Computed values

compound; symmetry; theory; formation energy per atom [eV atom⁻¹]
orthorhombic Cs3AuGe4; #59; r²SCAN+rVV10; -0.3